Simulation summary

According to GAM, a neutral copper-on-titanium antisite defect (site 2 of 3) in Ti₅CuAl₄ intermetallic (space group P4/mmm, no. 123) (40-atom supercell, referenced to the pure elements) (remark: doubtful: it includes the strain energy of another functional's geometry) has a defect formation energy of 0.8 eV.